PBEsol run on YCo₂Ge₂ [I4/mmm], Ni dopant on a Co site (Ni_Co), 1 in 10 finished: lattice parameter along the a axis = 3.912 Å, lattice constant c = 9.994 Å, mean dopant–neighbour distance over the 4 closest atoms = 2.323 Å, relative change in mean atomic volume = 0.282 %
PBE run on InAlBAs₃ [P3m1] finished: lattice parameter along the a axis = 3.938 Å, lattice constant c = 9.900 Å, ρ = 4.714 g/cc, ⟨d_NN⟩ = 2.330 Å, minimum interatomic distance = 2.086 Å